Simulation summary

Task: estimate the r2SCAN+rVV10 with spin–orbit coupling result for interstitial N inside the layer in free-standing monolayer ZrNCl (β) (remark: such values missed their lab check).
Answer: transition level ε(2+/+) measured from the VBM -0.43 eV, transition level ε(2+/+) measured down from the CBM 2.63 eV, absolute (+2/+1) transition level (vacuum level = 0) -7.38 eV, transition level ε(+/-) measured from the VBM 0.96 eV, transition level ε(+/-) measured down from the CBM 1.23 eV and absolute (+1/-1) transition level (vacuum level = 0) -5.98 eV